Computed values

gas-phase reaction Hf(CH3O)(MeCp)2(CH3) + Si(NH2)4 → Hf(NHSi(NH2)3)(CH3O)(MeCp)(CH3) + MeCpH, second reactant: a molecular model of an amino group; surface modeled: silicon nitride; MeCpH: 1-methylcyclopentadiene by ωB97M-V//ωB97X-D3(BJ) (remark: another of the model's groups binds in the highest saddle, which may lie too low) -> ratio of the Eckart tunneling-corrected to the uncorrected rate constant for the highest TS at 100 °C 5.3, ratio of the Eckart tunneling-corrected to the uncorrected rate constant for the highest TS at 200 °C 2.6, ratio of the Eckart tunneling-corrected to the uncorrected rate constant for the highest TS at 300 °C 1.9, ratio of the Eckart tunneling-corrected to the uncorrected rate constant for the highest TS at 400 °C 1.6
gaseous Ru(CO)3(OH2), name: aquatricarbonylruthenium by binary-encounter-Bethe (BEB) theory on Hartree-Fock orbitals with an ωB97M-V threshold (remark: not checked against measurements; Hartree-Fock's electronic state may differ from DFT's) -> total electron-impact ionization cross section at 50 eV 14.7 Å², total electron-impact ionization cross section at 70 eV 16.1 Å², total electron-impact ionization cross section at 100 eV 16.2 Å², total electron-impact ionization cross section at 200 eV 13.7 Å², total electron-impact ionization cross section at 500 eV 8.50 Å², total electron-impact ionization cross section at 1000 eV 5.27 Å²
SiH3SiH2 adsorbed on (112)-oriented, Si-terminated tetragonal MoSi2 after predeposition of 16.9 Si atoms per nm², in-plane cell area 1.24 nm² by r²SCAN+rVV10//rev-vdW-DF2 (remark: the same calculation in rev-vdW-DF2 missed its lab check on clean surfaces; the surface itself rearranges; the layer rearranges into a lower form than its reference; the layer has a lower arrangement that the search missed) -> formation energy w.r.t. SiH4(g) + H2(g) -1.08 eV, ΔΔE_ads vs. clean surface (positive = weaker binding) -0.12 eV
interstitial hydrogen in amorphous indium zinc oxide (In:Zn = 5:1), simulation cell of 174 atoms, sample ID 3 by DD-PBE0 + transition-state theory with r²SCAN prefactors (remark: a learned potential made the glass; the activation energy is too high, to judge by measurements; corrected for the glass's own relaxation) -> activation energy for defect diffusion (charge +1, 100–400 °C) 1.05 eV, log10 D0 (cm²/s), q = +1, 100–400 °C -1.4
NiI2* → NiI* + I* on Ni(111) by harmonic transition-state theory on optB88-vdW//rev-vdW-DF2 (remark: the same calculation in rev-vdW-DF2 missed its lab check on barriers; the saddle has no imaginary mode on a rigid slab) -> log₁₀ of the forward rate constant kf (s⁻¹) at 200 °C 9.0, log₁₀ of the forward rate constant kf (s⁻¹) at 300 °C 9.6, log₁₀ of the forward rate constant kf (s⁻¹) at 400 °C 10.0, log10 of the reverse rate coefficient in s⁻¹ per surface site at 300 °C, for unit coverages of the reacting species 11.6
Cl on an inner site of N in free-standing monolayer MoSi2N4 by dielectric-dependent range-separated hybrid r²SCAN -> q at EF = E_VBM + Eg/2 0.00 e, highest stable charge state 1 e, lower limit of the stable charge-state range 0.00 e
gaseous tBu-dad, name: 1,4-di-tert-butyl-1,4-diazabutadiene by ωB97M-V//ωB97X-D3(BJ) (remark: the ion is at best metastable) -> IP_ad 8.34 eV
gaseous Ir(hfac)(C2H4)2, name: bis(ethylene)(hexafluoroacetylacetonato)iridium by PBE0-D3(BJ)//ωB97X-D3(BJ) (remark: not checked against measurements) -> ionisation energy (vertical) 7.83 eV, IP_ad 7.66 eV, vertical electron affinity EA_v 1.47 eV, electron affinity E(optimized neutral) − E(optimized anion) 1.91 eV, vertical photodetachment energy of the anion 2.22 eV